Simulation summary

Task: estimate the r2SCAN, initial state alone result for Zr6In4C3H2 (space group R3m, rhombohedral) (element: In).
Answer: mean In 3d5/2 core-electron binding energy (CEBE) neglecting final-state effects 443.87 eV and range of initial-state In 3d5/2 binding energies across sites 0.89 eV